Simulation summary

ordered Hf0.875Ti0.125C [P4/mmm], V_C[0] (site 2 of 4), 32-atom supercell, referenced to the pure elements by r²SCAN => E_form 1.83 eV